First-principles data

DFT (LDA) predicts that Ca2Cd3Si (R-3m) has an electronic density of states near the Fermi level (within about 0.2 eV) of 0.483 states/eV per atom.

WC gives A15 Ta3Au (-1.5% isotropic strain within the (110) plane) an electronic density of states near the Fermi level (within about 0.2 eV) of 1.334 states/eV per atom.